First-principles data

Q: What does PW91 give for a 2D sheet of WMoO6 (uniaxial strain of +2.4% parallel to the shortest primitive vector, no Poisson relaxation) (remark: doubtful)?
A: The ionization potential (IP) is 8.0 eV.

Q: What does GGA-PBE give for tantala (Ta2O5) in No. 65 ((001) in-plane biaxial strain of +4.5%)?
A: The longest O bond length in the first coordination shell is 2.350 angstrom and the out-of-plane strain ε⊥ for the (001) orientation is -0.483 %.